SCAN+rVV10 run on Al₃As₂Sb (Imm2, no. 44) finished: V/N = 24.7 Å3/atom
r2SCAN+SOC run on Ta₂HfC₂Si (I4mm, no. 107), cell parameters taken from Ta₂NbC₂Si finished: mean density of states in a window of roughly ±0.2 eV centred on EF = 0.301 states/eV per atom
DFT-r2SCAN run on CaMg3 (P63/mmc) finished: mean density of states in a window of roughly ±0.2 eV centred on EF = 0.495 states/eV per atom
PET-OMat-S (machine-learned potential) run on BaSr2NiO4 (C2/c) finished: Voigt–Reuss–Hill shear modulus = 37.09 GPa, VRH-averaged elastic modulus E = 95.77 GPa, ω_max(Γ) of the simulation cell = 596.8 cm^-1, enthalpy of mixing ΔH_mix from the R-3c end members Ba₃NiO₄ and Sr₃NiO₄ = 20.16 meV per atom, Poisson's ratio (Voigt–Reuss–Hill average) = 0.291, longitudinal wave velocity of the polycrystalline aggregate = 4.879 km s⁻¹
MACE-MPA-0 (machine-learned potential) run on MgGaPO (Pca21) finished: softest optical mode frequency at q = 0 (negative if unstable) = 76.01 cm^-1
DFT-PBEsol run on AlSb (aluminum antimonide) (P4₂/mnm, no. 136) finished: theoretical band gap Eg = 0.72 eV [experimental value: AlSb (F-43m): band gap = 1.6 eV (300 K)]
GLLB-SC run on chalcopyrite GaAlN₂, -2.25% biaxial strain parallel to (001) finished: theoretical minimum direct energy gap = 4.797 eV
PBEsol+SOC run on AgMgSn (I4mm), on the lattice of AgInSn finished: mean density of states in a window of roughly ±0.2 eV centred on EF = 0.400 states/eV per atom
DFT-PBEsol run on Sc2AlGaW2O12 (P-3) finished: softest optical mode frequency at q = 0 (negative if unstable) = 61.99 cm^-1, ⟨ε∞⟩ = 5.563, isotropically averaged refractive index n(λ → ∞) = 2.358, birefringence (ne − no) = -0.228
DFT-HSE06 run on Pt4Pd6LiAu (I4/mmm) finished: V/N = 15.0 Å3/atom
vdW-DF3-opt2 run on IBrCl2 (P-1) finished: E_f = -0.46 eV atom⁻¹
DFT-PBEsol run on ZrTiW₄Mo₆ (C2/m, no. 12) finished: mean density of states in a window of roughly ±0.4 eV centred on EF = 0.622 states/eV per atom, Voigt–Reuss–Hill shear modulus = 109.2 GPa, VRH-averaged elastic modulus E = 286.7 GPa, Poisson's ratio (Voigt–Reuss–Hill average) = 0.313, longitudinal wave velocity of the polycrystalline aggregate = 5.620 km s⁻¹, polycrystalline transverse sound velocity = 2.932 km s⁻¹
GW (G₀W₀@r2SCAN) run on RbCsTe (P4/nmm, no. 129) finished: theoretical minimum direct energy gap = 3.107 eV
DFT-PBEsol run on Ti4MoWC4 (Pm), +1.5% biaxial strain in the (001) plane finished: mean density of states in a window of roughly ±0.2 eV centred on EF = 0.437 states/eV per atom, E_strain = 7.140 meV per atom, mean in-plane stress σ∥ (positive = tensile) = 6.466 GPa
DFT-r2SCAN run on Ti₈Fe₂ZnCd (I4/mmm, no. 139), [001] axis strained uniaxially by +1.5% finished: average strain perpendicular to the loading direction = -0.480 %
r2SCAN+D3(BJ) run on In₆AlAs₆Sb (R3m, no. 160) (remark: doubtful: it includes the strain energy of another functional's geometry) finished: E_f = -0.34 eV atom⁻¹
DFT-PBEsol run on AuGaSe₂ (I-42d, no. 122), cell parameters taken from AgGaSe₂ (remark: without LO-TO splitting) finished: highest phonon wavenumber at q = 0 (without LO–TO splitting) = 230 cm^-1
AM05 run on HfZrMn₂Fe₂P₄ (C222, no. 21) finished: E_f = -1.01 eV atom⁻¹
SevenNet-0 (machine-learned potential) run on Ti3Zn2Si (P4/mmm) finished: V/N = 14.8 Å3/atom
DFT-PBEsol run on SrIrZn (P-6m2, no. 187) finished: mean density of states in a window of roughly ±0.2 eV centred on EF = 0.357 states/eV per atom, ⟨vF⟩ = 6.337 10⁵ m/s, Voigt–Reuss–Hill shear modulus = 30.40 GPa, VRH-averaged elastic modulus E = 80.20 GPa, elastic modulus C11 = 150.3 GPa, elastic modulus C12 = 92.41 GPa
MACE-MPA-0 (machine-learned potential) run on Ni3Sn (P63/mmc), +2.4% uniaxial strain along [1-100], other dimensions held finished: E_strain = 5.430 meV per atom, applied uniaxial stress (σ > 0 for tension) = 5.411 GPa
r2SCAN+SOC run on Ba₂Rh₂Al (R-3m, no. 166) finished: mean density of states in a window of roughly ±0.2 eV centred on EF = 0.655 states/eV per atom
PET-OMAD-S (machine-learned potential) run on LuAu₄ (I4/mmm, no. 139) finished: elastic modulus C44 = 37.11 GPa, Poisson's ratio (Voigt–Reuss–Hill average) = 0.399, longitudinal wave velocity of the polycrystalline aggregate = 3.133 km s⁻¹, polycrystalline transverse sound velocity = 1.287 km s⁻¹, Debye temperature from elastic constants = 161.4 K
DFT-PBEsol run on Cd₄Zn₂S₃Se₃ (P3m1, no. 156) (remark: doubtful) finished: ⟨ε∞⟩ = 7.043, isotropically averaged refractive index n(λ → ∞) = 2.654
OFR2 run on CsRbLi₄Cl₆ (C2/m, no. 12) finished: V/N = 22.8 Å3/atom
evGW0@r2SCAN run on TiSi₂C₃ (P3m1, no. 156), [0001] axis strained uniaxially by -3% finished: theoretical minimum direct energy gap = 1.950 eV
AM05 run on BaMgCu₂P₂ (P-3m1, no. 164) finished: mean density of states in a window of roughly ±0.2 eV centred on EF = 0.119 states/eV per atom
GFN1-xTB (tight binding) run on Ga₃BP₄ (Pmm2, no. 25) finished: Debye temperature from elastic constants = 427.9 K
TASK run on Sr3SeTe2 (P-3m1) finished: directionally averaged hole effective mass (harmonic mean) = 0.505 m0
EV93 run on Sr₂Mn₂OTe₂F₂ (I4/mmm, no. 139), [110] axis strained uniaxially by -1% finished: net spin moment = 0.00 μB per atom
DFT-r2SCAN run on NaAg₂TlCl₆ (R3, no. 146) (remark: without LO-TO splitting) finished: highest phonon wavenumber at q = 0 (without LO–TO splitting) = 242 cm^-1
DFT-PBEsol run on CaNiF₆ (R-3, no. 148) finished: total (electronic + ionic) dielectric constant = 6.1